rev-vdW-DF2//r2SCAN+rVV10 run on AlEt3 adsorbed on bare bixbyite Y2O3(111), coverage 0.52 per nm², intact (remark: not checked against measurements; counts from the monomer, though the vapour can be largely dimers) finished: adsorption energy (negative if bound) = -2.85 eV
rev-vdW-DF2//r2SCAN+rVV10 run on iPrOH adsorbed on hydroxylated monoclinic HfO2(001), with 7.6 bridging OH per nm², coverage 0.95 per nm², intact (remark: not checked against measurements) finished: adsorption energy (negative if bound) = -1.10 eV
rev-vdW-DF2//r2SCAN+rVV10 run on Pt(MeCp)Me3 adsorbed on GaN(0001), with NH2 on three in four of the top Ga atoms and NH3 on the rest, coverage 0.95 per nm², intact (remark: not checked against measurements; the slab has an unscreened polarization field) finished: adsorption energy (negative if bound) = -0.52 eV
rev-vdW-DF2 run on Si2H6 on Mo(321) with 6.3 preadsorbed I atoms per nm², 1.11 nm² of surface per periodic cell (remark: this method missed its lab check on clean surfaces; the layer rearranges into a higher form than its reference, and a lower one may exist; an adsorbate has partly split; an adsorbed state may be short-lived; it may split as it lands) finished: adsorption energy E_ads (negative = bound) = -1.66 eV, ΔΔE_ads vs. clean surface (positive = weaker binding) = 1.09 eV
HSE06-D3//r2SCAN+rVV10 run on CO on hydroxylated m-ZrO2 (-111) with 2.3 on-top OH, 2.3 bridging OH and 2.3 co-adsorbed H2O molecules per nm², adsorbed without dissociation, 0.75/nm² (remark: not checked against measurements) finished: adsorption energy (negative if bound) = -0.46 eV
RPBE//rev-vdW-DF2 run on adsorbed Rh(C2H4)2(acac) on rhodium (211) carrying 7.9 O adatoms/nm², 1.78 nm² cell, acac: acetylacetonate (remark: the same calculation in rev-vdW-DF2 missed its lab check on clean surfaces; the surface itself rearranges) finished: adsorption energy E_ads (negative = bound) = 0.33 eV
optB88-vdW//rev-vdW-DF2 run on Al(CH3O)(CH3)2 adsorbed on Al-terminated D023-ZrAl3(110) (remark: the same calculation in rev-vdW-DF2 missed its lab check; some starts fell apart, so it may be short-lived) finished: adsorption energy E_ads (negative = bound) = -1.94 eV, formation energy relative to Al(s), CH4(g), H2O(g) and H2(g) = -0.54 eV
r2SCAN+rVV10 run on PH3 adsorbed on GaAs(110), with one OH on each top Ga and one H on each top As, coverage 0.74 per nm², intact (remark: not checked against measurements; the surface is metastable, as it has a lower form) finished: adsorption energy (negative if bound) = -0.31 eV
optB88-vdW//rev-vdW-DF2 run on RuCl2(CO)3 on Ru(0001) with 12.6 preadsorbed Si atoms per nm², 1.59 nm² of surface per periodic cell (remark: the same calculation in rev-vdW-DF2 missed its lab check on clean surfaces; the surface itself rearranges; an adsorbed state may be short-lived; it may split as it lands; the layer has a lower arrangement that the search missed; the search may have missed a lower arrangement of the layer) finished: adsorption energy E_ads (negative = bound) = -3.13 eV
HSE06-D3//r2SCAN+rVV10 run on SiF4 on the bare (111) surface of bixbyite In2O3, adsorbed without dissociation, 0.56/nm² (remark: not checked against measurements; at best metastable, as a reacted form is lower in r2SCAN+rVV10) finished: adsorption energy (negative if bound) = -1.54 eV
ωB97M-V//r2SCAN+rVV10 run on RuO4 adsorbed on Si(111), with one Cl on each top Si atom, coverage 0.87 per nm², intact (remark: not checked against measurements; at best metastable, as a reacted form is lower in r2SCAN+rVV10) finished: adsorption energy (negative if bound) = -0.26 eV
rev-vdW-DF2 run on HCl/Al-terminated Al3Ti(110) with an Cl precoverage of 11.4 nm⁻², 1.4 nm² of surface per periodic cell (remark: this method missed its lab check on clean surfaces; the surface itself rearranges; the layer rearranges into a lower form than its reference; an adsorbed state may be short-lived; the layer has a lower arrangement that the search missed; may include a further rebuilding of the surface) finished: adsorption energy E_ads (negative = bound) = -0.26 eV, ΔΔE_ads vs. clean surface (positive = weaker binding) = -0.01 eV